Computed values

1. self-supporting (010)-cut sheet of orthorhombic HfO2 (polar space group Pmn2_1, No. 31) made up of 6 layers of cations, indexing cell 3.4 Å × 5.1 Å × 3.8 Å, H2O uptake of 2 per 26 Å² per side: one-shot HSE06 on r2SCAN+rVV10 orbitals and geometries (remark: not checked against measurements; sensitive to the arrangement of H) change in ionisation energy from the bare film (from the bulk band edge, mean of both faces) -1.99 eV